At the r2SCAN level, the fluorine–oxygen complex (F(i)–O(i)) in diamond cubic silicon (space group Fd-3m, #227) (charge +1, C1 but nearly Cs symmetry, local vibrational mode: the highest of 3, an asymmetric Si-O-Si stretch) shows a harmonic vibrational wavenumber of 1055 cm⁻¹, a harmonic frequency calculated in the 64-atom host supercell with one k-point of 1023 cm⁻¹, a harmonic LVM frequency with the defect's ¹⁶O replaced by ¹⁸O of 1008 cm⁻¹ and a harmonic vibrational frequency with silicon-30 substituted for silicon-28 at a site 1.61 Å from the defect's oxygen atom of 1049 cm⁻¹.
According to RPBE at r2SCAN's lattice, the boron–lithium complex (B(Si)–Li(i)) in alpha-quartz silicon dioxide (charge 0, C1 but nearly C2 symmetry, local vibrational mode: the 3rd highest of 4, in a phonon gap) (remark: its lab check passed, but had no case like this) has a harmonic vibrational wavenumber of 916 cm⁻¹.